When gaseous SnMe3(NC4H8) (name: trimethyl(pyrrolidino)tin) is calculated with ωB97M-V//ωB97X-D3(BJ) (remark: the ion is at best metastable), the proportion of the added electron's orbital lying outside the occupied shells of the free atoms at the optimized anion geometry is 8 % and the r.m.s. radius of the attached electron's orbital in the geometry-optimised anion is 2.4 Å.

We ran ωB97M-V//ωB97X-D3(BJ) on gaseous GeMe3(StBu) (name: (tert-butanethiolato)trimethylgermane) (remark: the ion is at best metastable) and found that its proportion of the added electron's orbital lying outside the occupied shells of the free atoms at the optimized anion geometry is 5 % and its r.m.s. radius of the attached electron's orbital in the geometry-optimised anion is 2.4 Å.

We ran ωB97M-V//ωB97X-D3(BJ) on gaseous Mo(CO)5(PF3) (name: pentacarbonyl(trifluorophosphine)molybdenum) and found that its proportion of the added electron's orbital lying outside the occupied shells of the free atoms at the optimized anion geometry is 9 % and its r.m.s. radius of the attached electron's orbital in the geometry-optimised anion is 2.4 Å.

When gaseous Al(SiMe3)Cl (name: chloro(trimethylsilyl)aluminium) is calculated with ωB97M-V//ωB97X-D3(BJ), the proportion of the added electron's orbital lying outside the occupied shells of the free atoms at the optimized anion geometry is 6 % and the r.m.s. radius of the attached electron's orbital in the geometry-optimised anion is 2.3 Å.

When gaseous AlCl3(AsH3) (name: (arsine)trichloroaluminium) is calculated with ωB97M-V//ωB97X-D3(BJ), the proportion of the added electron's orbital lying outside the occupied shells of the free atoms at the optimized anion geometry is 10 % and the r.m.s. radius of the attached electron's orbital in the geometry-optimised anion is 2.4 Å.

We ran ωB97M-V//ωB97X-D3(BJ) on gaseous SnMe3F (name: fluorotrimethyltin) (remark: the ion is at best metastable) and found that its proportion of the added electron's orbital lying outside the occupied shells of the free atoms at the optimized anion geometry is 5 % and its r.m.s. radius of the attached electron's orbital in the geometry-optimised anion is 2.1 Å.